Simulation summary

| crystal | system | functional | remark | energy of reaction with all species adsorbed separately [eV] |
|---|---|---|---|---|
| the reaction Al(acac)(CH3)* → Al(CH3)* + acac* on Mo(110) | acac: acetylacetonate | rev-vdW-DF2 | this method puts whole depositions too far uphill | 0.36 |
| elementary step CF₃CO* + * → CF₂CO* + F* on Ru(0001) | - | rev-vdW-DF2 | not checked against measurements | -0.47 |